1. InAl7N8 (Cm), interstitial P, an ordered alloy: DD-RSH-CAM (remark: a lower state may be missing; this method missed its lab check on levels) zero-phonon line for electron capture in charge state +1 2.62 eV, Franck-Condon shift dFC for capture of an electron by a center of charge +1 0.76 eV, mean phonon energy ħω for electron capture at q = +1 86 meV, lower bound on the Huang–Rhys factor S for electron capture in charge state +1 8.9, classical activation energy for non-radiative electron capture by a centre of charge +1 1.14 eV, free-to-bound emission peak (radiative electron capture, initial q = +1) 1.86 eV
2. layered hexagonal (held flat) GaN with compensating vacancies on 4.17% of the cation sites and compensating vacancies on 4.17% of the N sites, supercell of Ga46N46, σij = 0 for all components: DFT (PBEsol) unit-cell parameter a 3.316 Å, c-axis lattice parameter 4.707 Å
3. amorphous In-Zn-O with In:Zn = 1:1, In atom (bonded to 6 O; to 5 O without the defect; 3.20 Å from the defect) at interstitial H (charge -1; as H on metal; nearest metals Zn at 1.6 Å, In at 1.9 Å, Zn at 2.4 Å, Zn at 2.7 Å and In at 2.8 Å): HSE06 on r2SCAN geometries (remark: such values missed their lab check, which had only other elements; a learned potential made the glass; usually not the lowest form at this charge) C_Q(¹¹⁵In) -194 MHz
4. amorphous In-Ga-O with In:Ga = 1:1, In atom (neighbours O at 2.10, 2.12, 2.18, 2.24, 2.26 and 2.44 Å; nearest metal Ga at 3.06 Å; 4.8 Å from the defect) at an O vacancy holding one H (charge 0; as H on metal; the missing O was bonded to 1 In and 2 Ga; nearest metals In at 1.6 Å, Ga at 2.0 Å, Ga at 2.7 Å, Ga at 3.5 Å and In at 3.7 Å): DFT (r2SCAN) (remark: a learned potential made the glass; this form is never the stable one in HSE06) s-orbital spin population in the atom's PAW sphere 0.002 electrons, spin-up minus spin-down p occupancy of the atom's PAW sphere 0.001 electrons, d-projected spin population within the atomic PAW sphere 0.001 electrons
5. the aqueous reaction H2O2 + SiH(GeH3)(SiH3)2 → H2O + SiH(GeH3)(SiH3)(OSiH3), undissociated molecules at 1 mol/L in pure water, no explicit solvent: LC-ωPBE-D3(BJ)/SMD//B3LYP-D4 (remark: checked against only a few measurements) change in Gibbs energy on reaction at 25 °C -468.8 kJ/mol
6. gaseous As(NH2)2⁻, singlet, anion of: diamidoarsenic: ωB97X-D3(BJ) Hirshfeld charge of the arsenic atom -0.41 e, q_Hirshfeld per amido ligand -0.29 e
7. 4H-SiC, Pd_Si, hexagonal Si site, spin moment 3 μB in charge state -1 and 2 μB in charge state -2: HISS (remark: such values missed their lab check) PL FWHM (0 K, electron capture, initial charge -1) 0.36 eV, luminescence band width at 0 K for capture of a hole by the defect with charge -2 0.35 eV
8. migration of N atoms through the bulk rhodium lattice: DFT (PBEsol) (remark: the same calculation in r2SCAN missed its lab check) migration barrier of the interstitial N 1.40 eV
9. subsurface interstitial O under the Si-terminated Mo3Si(110) surface, the most weakly bound atom of an adsorbed layer of 4.4 O atoms/nm² (3 per cell), with the others left on the surface, most stable site 2.15 to 4.3 Å deep: BEEF-vdW on rescaled rev-vdW-DF2 geometries (remark: the same calculation in rev-vdW-DF2 missed its lab check on pure metals) energy difference ΔE with respect to O at the surface adsorption site 3.40 eV
10. bare W(110) slab, reaction Mo(NMe2)4 → C8H23MoN4* + H* (by C-H scission; Mo(NMe2)4 = tetrakis(dimethylamido)molybdenum) at a full inhibitor layer of aniline (bound by aniline → C6H6N* + ½ H2; 2.0 per nm²), surface cell area 1.48 nm²: r2SCAN+rVV10 (remark: not checked against measurements; an unconfirmed saddle) ETS − E(separated reactants) -0.38 eV, energy barrier with respect to the adsorbed state 0.57 eV, increase in TS energy caused by the inhibitor, relative to the uninhibited surface, each at its best site 4.01 eV
11. hydroxylated monoclinic ZrO2(-111), with 4.5 bridging OH per nm², Hf atom (in C9H24HfN3; bonded to 3 N, and to 2 O of the surface) of the adsorbed product of the step O-H* + Hf(NEtMe)4 → O-Hf(NEtMe)3* + HNEtMe, coverage 0.75 per nm²: PBEsol ΔSCF on r2SCAN+rVV10 geometries (remark: its lab check passed, but had no case like this; its calibration, in a metal, may not carry over; the product may have lower forms; less sure for a transition metal in a compound) hafnium 4f7/2 ionisation energy referred to the adsorbate-free surface's vacuum level after calibration against a single measured line 19.82 eV
12. the aqueous cleavage of the Si-N bond of Si(NH2)(OH)2-NHSiH3 (a cluster model of silicon nitride) by OH⁻, 3 further explicit waters, etchant at 1 mol/L, associative path: LC-ωPBE-D3(BJ)/SMD//B3LYP-D4 (remark: this method missed its lab check; the change with temperature is unreliable; probably overstates the barrier, as another protonated group would leave first; ωB97M-V's Si-N barriers are far below those from measured etch rates) log10 of the per-bond transition state theory rate in s⁻¹ at 80 °C in 1 M etchant 3.7